First-principles data

Within HSE06 ΔSCF on r²SCAN geometries, an O atom (neighbours Ga at 1.81 Å (which has 4 O), Ga at 1.82 Å (4 O), Zn at 2.10 Å (4 O); 2.58 Å from the defect) at interstitial H (charge -1; as H on metal; nearest metals Zn at 1.7 Å, Zn at 1.7 Å, Ga at 3.1 Å, Ga at 3.2 Å and Ga at 3.4 Å) in amorphous Ga-Zn oxide (Ga:Zn = 1:1) (remark: not checked against measurements; a learned potential made the glass; usually not the lowest form at this charge; without the cell's charged background, about 0.2 eV higher per unit of positive charge) is found to have an O 1s core-level shift (CLS) from the mean O binding energy in the pristine film of -0.28 eV. An O atom (neighbours Ga at 1.88 Å (which has 5 O), In at 2.07 Å (5 O), In at 2.22 Å (6 O); 3.53 Å from the defect) at an O vacancy (charge +2; the missing O was bonded to 2 In and 1 Ga; nearest metals Ga at 2.6 Å, In at 2.6 Å, In at 2.8 Å, In at 3.2 Å and In at 3.4 Å) in amorphous In-Ga oxide (In:Ga = 2:1) was studied in HSE06 ΔSCF on r²SCAN geometries (remark: not checked against measurements; a learned potential made the glass; includes a lasting rearrangement of the glass; without the cell's charged background, about 0.2 eV higher per unit of positive charge), where its O 1s core-level shift (CLS) from the mean O binding energy in the pristine film equals -0.22 eV. Within PBEsol ΔSCF on HSE06 geometries, an O atom (bonded to 1 Si at 1.64 Å and 1 Sb at 2.02 Å with an angle of 144°; bonded to the added Sb; 0.3 Å into the amorphous HfO2 from the interface) at a Si dangling bond (backed by two Si and one O) with Sb in place of the Si (charge 0; 0.1 Å into the Si from the interface) in a stack of HfO2 film on the Si(001) substrate (remark: atoms' shifts narrowly missed their lab check; one small model of the interface) is found to have a ΔBE (O 1s, same atom, with defect minus without) of -0.75 eV, an initial-state O 1s binding energy shift relative to the same atom in the defect-free structure of -0.32 eV and a ΔEB^final(O 1s), screening term only, vs. the same atom without the defect of -0.43 eV. Within r²SCAN ΔSCF, an O atom (neighbours Ga at 1.83 Å (which has 4 O), Ga at 1.94 Å (5 O), Ga at 1.95 Å (4 O); 2.88 Å from the defect) at interstitial H (charge -1; as H on metal; nearest metals Ga at 1.6 Å, Zn at 2.5 Å, Zn at 3.0 Å, Zn at 3.1 Å and Zn at 3.2 Å) in amorphous GaZnO_x (Ga/Zn = 2/1) (remark: not checked against measurements; a learned potential made the glass; usually not the lowest form at this charge; without the cell's charged background, about 0.2 eV higher per unit of positive charge) is found to have an O 1s core-level shift (CLS) from the mean O binding energy in the pristine film of -0.48 eV. Within r²SCAN ΔSCF, a magnesium–copper defect pair (Mg_Hf–Cu_i) in m-hafnium(IV) oxide (charge +1, atom: O with 1 Cu at 1.82 Å, 2 Hf at 2.16 to 2.23 Å and 1 Mg at 2.24 Å, 1.8 Å from the defect) (remark: such values missed their lab check; less sure, as charge may have moved towards the hole) is found to have an O 1s binding energy shift with respect to the corresponding site in the pristine bulk of 0.65 eV, an O 1s core-level shift with respect to the site-averaged pristine bulk value of 0.40 eV and a core-hole screening component of the oxygen 1s XPS chemical shift vs. the same crystallographic site in the defect-free crystal of -0.58 eV. Within PBEsol ΔSCF on r²SCAN+rVV10 geometries, an O atom (in C9H21O3Ti; bonded to C and Ti; one of 3 alike) of the adsorbed product of the step O-SiMe3* + Ti(OiPr)4 → O-Ti(OiPr)3* + SiMe3(OiPr) (earlier: SiMe3(NMe2) binds at O-H and loses NMe2 as HNMe2) on hydroxylated α-cristobalite SiO2(101) (single silanols, 4.9 OH/nm²) (adsorbate coverage of 0.61 per nm²) (remark: not checked against measurements; the product may have lower forms) is found to have a ΔEB(O 1s) relative to O bonded to C and Ti in the free TTIP molecule of 0.75 eV. An O atom (in C5MoO5; bonded to C and Mo) of reacted Mo(CO)6 (split into C5MoO5 (on Pt) and CO (on Pt)) on pristine platinum (111) substrate (adsorbate coverage of 0.94 per nm²) was studied in r²SCAN ΔSCF on r²SCAN+rVV10 geometries (remark: not checked against measurements; other products may be lower), where its O 1s XPS chemical shift (work function of the adsorbate-free surface added) from O bound to C in gas-phase molybdenum hexacarbonyl equals -3.18 eV, its initial-state part of the O 1s shift (relative to O bonded to C in gaseous hexacarbonylmolybdenum, after adding the adsorbate-free surface's work function) equals -0.39 eV and its final-state (screening) part of the O 1s shift (relative to O bonded to C in gaseous hexacarbonylmolybdenum, after adding the adsorbate-free surface's work function) equals -2.79 eV. An O atom (neighbours Ga at 1.81 Å (which has 4 O), Ga at 1.85 Å (4 O), In at 2.18 Å (5 O); 3.27 Å from the defect) at an O vacancy holding one H (charge +1; as H on metal; the missing O was bonded to 1 In and 2 Ga; nearest metals Ga at 1.6 Å, In at 2.3 Å, Ga at 2.7 Å, Ga at 2.9 Å and Ga at 3.2 Å) in amorphous InGaO_x (In/Ga = 1/5) was studied in LAK ΔSCF on r²SCAN geometries (remark: not checked against measurements; a learned potential made the glass; includes a lasting rearrangement of the glass; without the cell's charged background, about 0.2 eV higher per unit of positive charge), where its O 1s core-level shift (CLS) from the mean O binding energy in the pristine film equals -0.30 eV. An O atom (bonded to H and C, and to Pd of the surface) of intact adsorbed EtOH on bare Pd(111) (coverage 0.95 per nm²) was studied in r²SCAN ΔSCF on r²SCAN+rVV10 geometries (remark: not checked against measurements), where its core-level O 1s binding-energy shift (relative to O bonded to H and C in gaseous EtOH, after adding the adsorbate-free surface's work function) equals -1.15 eV, its initial-state part of the O 1s shift (relative to O bonded to H and C in gaseous EtOH, after adding the adsorbate-free surface's work function) equals 2.06 eV and its final-state (screening) part of the O 1s shift (relative to O bonded to H and C in gaseous EtOH, after adding the adsorbate-free surface's work function) equals -3.21 eV. Within LAK ΔSCF on r²SCAN geometries, an O atom (of a hydroxyl; neighbours In at 2.19 Å (which has 5 O), In at 2.27 Å (6 O), In at 2.29 Å (6 O); H at 0.987 Å; 0.99 Å from the defect) at interstitial H (charge +1; as a hydroxyl; nearest metals In at 2.6 Å, In at 2.7 Å, In at 2.8 Å, Zn at 3.0 Å and In at 3.1 Å) in amorphous In-Zn oxide (In:Zn = 1:1) (remark: a learned potential made the glass; without the cell's charged background, about 0.2 eV higher per unit of positive charge) is found to have an O 1s core-level shift (CLS) from the mean O binding energy in the pristine film of 1.66 eV. An O atom (neighbours Ga at 1.93 Å (which has 4 O), In at 2.17 Å (5 O), In at 2.19 Å (5 O), In at 2.20 Å (5 O); 3.79 Å from the defect) at an O vacancy holding one H (charge +1; as H on metal; the missing O was bonded to 3 In; nearest metals In at 2.0 Å, In at 2.5 Å, In at 3.2 Å, In at 3.3 Å and Ga at 3.5 Å) in amorphous In-Ga-Zn oxide (In:Ga:Zn = 3:2:1) was studied in r²SCAN ΔSCF (remark: not checked against measurements; a learned potential made the glass; without the cell's charged background, about 0.2 eV higher per unit of positive charge), where its O 1s core-level shift (CLS) from the mean O binding energy in the pristine film equals 0.62 eV. Within PBEsol ΔSCF on r²SCAN geometries, a strontium–titanium defect pair (Sr_Zr–Ti_Zr) in monoclinic zirconium(IV) oxide (charge -2, atom: O with 1 Ti at 1.78 Å, 1 Zr at 2.15 Å and 1 Sr at 2.38 Å, 1.8 Å from the defect) (remark: such values missed their lab check) is found to have an O 1s binding energy shift with respect to the corresponding site in the pristine bulk of -0.40 eV and an O 1s core-level shift with respect to the site-averaged pristine bulk value of -0.62 eV. The O atom (of those within 4 Å) whose 1s level changes most at an O vacancy holding one H (charge -1; with two electrons trapped on metals) in amorphous GaZnO_x (Ga/Zn = 1/2) was studied in HSE06 ΔSCF on r²SCAN geometries (remark: not checked against measurements; a learned potential made the glass; without the cell's charged background, about 0.2 eV higher per unit of positive charge; some sites may ionize in a larger cell; some sites include a lasting rearrangement of the glass; most sites are probably less stable than at charge +1), where its avg. ΔBE(O 1s) (23 sites, vs. mean O BE of the defect-free film) equals -0.37 eV, its shift in O 1s core-electron binding energy (ΔCEBE) from the O average of the film without defects, minimum of 23 sites equals -0.96 eV, its O 1s core-level binding energy shift relative to the O average in the defect-free film (maximum over 23 sites) equals 0.19 eV, its mean O 1s binding-energy shift of the 7 sites coordinated by 1 Ga and 2 Zn, referenced to the mean for O in the defect-free film equals -0.45 eV, its mean O 1s binding-energy shift of the 6 sites coordinated by 1 Ga and 3 Zn, referenced to the mean for O in the defect-free film equals -0.23 eV and its average O 1s chemical shift for oxygen bonded to 4 Zn (6 sites, relative to the mean oxygen binding energy in the defect-free film) equals -0.42 eV. An O atom (bonded to H and C, and to Ga of the surface) of intact adsorbed iPrOH on pristine GaAs(110) (adsorbate coverage of 0.74 per nm²) was studied in PBEsol ΔSCF on r²SCAN+rVV10 geometries (remark: not checked against measurements), where its O 1s core-level shift (CLS) vs. O bonded to H and C in gas-phase iPrOH equals -0.37 eV. Within r²SCAN ΔSCF on HSE06 geometries, an O atom (bonded to 1 C at 1.42 Å and 1 Si at 1.61 Å with an angle of 121°; bonded to the added C; 3.9 Å into the amorphous SiO2 from the interface) at an O dangling bond (backed by one Si) with added CH3 (charge 0; 4.8 Å into the amorphous SiO2 from the interface) in a stack of SiO2 film on the Si(001) substrate (remark: atoms' shifts narrowly missed their lab check; one small model of the interface) is found to have an O 1s CLS vs. mean BE inside defect-free a-SiO2 of -0.30 eV. Within r²SCAN ΔSCF on HSE06 geometries, an O atom (bonded to 3 Al at 1.76 to 1.83 Å; 2.9 Å from the defect's centre; 3.3 Å into the amorphous Al2O3 from the interface) at an O vacancy with added H (charge +3; 1.6 Å into the amorphous Al2O3 from the interface) in a stack of amorphous Al2O3 on β-Ga2O3(-201) (remark: atoms' shifts narrowly missed their lab check; one small model of the interface; the glass has partly ordered; includes a wider rearrangement of the stack; atoms move off their sites; the passivant doesn't stay bonded at the defect) is found to have a ΔBE (O 1s, same atom, with defect minus without) of 1.21 eV. Within r²SCAN ΔSCF on HSE06 geometries, an O atom (bonded to 3 Al at 1.80 to 1.95 Å and 1 Zr at 2.49 Å; 2.2 Å from the defect's centre; 1.8 Å into the amorphous Al2O3 from the interface) at an O vacancy (charge 0; 3.0 Å into the amorphous Al2O3 from the interface) in a stack of a-ZrO2-coated a-Al2O3 (remark: atoms' shifts narrowly missed their lab check; one small model of the interface) is found to have a ΔBE (O 1s, same atom, with defect minus without) of 0.04 eV. Within r²SCAN ΔSCF, an O atom (neighbours In at 2.10 Å (which has 6 O), In at 2.15 Å (6 O), In at 2.18 Å (5 O), In at 2.45 Å (6 O); 2.57 Å from the defect) at interstitial H (charge -1; as H on metal; nearest metals In at 1.9 Å, In at 2.0 Å, In at 2.8 Å, In at 3.3 Å and In at 3.6 Å) in am-In2O3 (remark: not checked against measurements; a learned potential made the glass; usually not the lowest form at this charge; without the cell's charged background, about 0.2 eV higher per unit of positive charge) is found to have an O 1s core-level shift (CLS) from the mean O binding energy in the pristine film of -0.69 eV. An O atom (in C2H7O3Sn; bonded to H and Sn) of the adsorbed product of the step O-Sn(OMe)3* + H2O → O-Sn(OH)(OMe)2* + MeOH (earlier: Sn(OMe)4 monomer binds at O-H and loses OMe as MeOH) on a-InGaZnO4 (6.9 OH/nm²) (adsorbate coverage of 0.86 per nm²) was studied in r²SCAN ΔSCF on r²SCAN+rVV10 geometries (remark: not checked against measurements; one small patch, and a learned potential made the glass; the surface is metastable, as it has a lower form; the product may have lower forms), where its ΔEB(O 1s) relative to O bound to 2 H in H2O(g) equals -3.13 eV, its initial-state term of ΔEB(O 1s) relative to O attached to 2 H in H2O gas equals -0.25 eV and its final-state component ΔE_final of the O 1s shift from O bonded to 2 H in H2O gas equals -2.88 eV. An O atom (in C5H7O2; bonded to C, and to Sn of the surface; one of 2 alike) of reacted acetylacetone (enol) (split into C5H7O2 (on Sn) and H (on O)) on clean rutile SnO2(110) (adsorbate coverage of 0.78 per nm²) was studied in PBEsol ΔSCF on r²SCAN+rVV10 geometries (remark: not checked against measurements; other products may be lower), where its O 1s binding energy shift relative to O bonded to C in gas-phase acetylacetone equals 0.28 eV. Within r²SCAN ΔSCF on r²SCAN+rVV10 geometries, an O atom (in CHO2; bonded to C, and to 2 La of the surface; accepting an H bond from O) of the adsorbed product of the step OH* + HCOOH → O2CH* + H2O on hydroxylated (0001) surface of hexagonal La2O3 with 10.0 OH groups per nm² (adsorbate coverage of 0.83 per nm²) (remark: its lab check passed, but had no case like this; one of several forms of this termination; the surface is metastable, as it has a lower form; the substrate's O line converged slowly; the product may have lower forms; a little less sure, as it converged slowly) is found to have an O 1s binding energy shift relative to the substrate peak of 3.81 eV and an O 1s XPS shift due to final-state effects, measured from the substrate's own peak of 1.50 eV. Within r²SCAN ΔSCF on HSE06 geometries, an O atom (bonded to 1 O at 1.44 Å and 2 Hf at 2.05 to 2.65 Å; 3.1 Å from the defect's centre; 0.3 Å into the monoclinic HfO2 from the interface) at Y on Hf's site (charge +1; 1.0 Å into the monoclinic HfO2 from the interface) in a stack of monoclinic HfO2(001) film on an amorphous SiO2 substrate (remark: atoms' shifts narrowly missed their lab check; one small model of the interface; a final state kept from drawing electrons into an empty level) is found to have an O 1s core-level shift relative to the mean binding energy inside the defect-free monoclinic HfO2 of 2.72 eV. Within PBEsol ΔSCF on HSE06 geometries, an O atom (bonded to 3 Si at 1.73 to 1.84 Å; 4.6 Å from the defect's centre; 0.7 Å into the amorphous Si4O5N2 from the interface) at an O vacancy (charge +1; spin moment 1 μB; 4.7 Å into the amorphous Si4O5N2 from the interface) in a stack of Si4O5N2 film on the Si(001) substrate (remark: atoms' shifts narrowly missed their lab check; one small model of the interface; the mean of any spin-split line; atoms move off their sites; a bond of the stack has broken) is found to have a ΔBE (O 1s, same atom, with defect minus without) of 2.05 eV. A hydroxyl's O at interstitial H (charge +1) in amorphous InZnO_x (In/Zn = 1/5) was studied in HSE06 ΔSCF on r²SCAN geometries (remark: a learned potential made the glass; without the cell's charged background, about 0.2 eV higher per unit of positive charge; some sites include a lasting rearrangement of the glass), where its avg. ΔBE(O 1s) (27 sites, vs. mean O BE of the defect-free film) equals 1.52 eV, its shift in O 1s core-electron binding energy (ΔCEBE) from the O average of the film without defects, minimum of 27 sites equals 0.79 eV, its O 1s core-level binding energy shift relative to the O average in the defect-free film (maximum over 27 sites) equals 2.57 eV, its mean O 1s binding-energy shift of the 6 sites coordinated by 1 In and 2 Zn, referenced to the mean for O in the defect-free film equals 1.57 eV and its average O 1s chemical shift for oxygen bonded to 3 Zn (19 sites, relative to the mean oxygen binding energy in the defect-free film) equals 1.56 eV.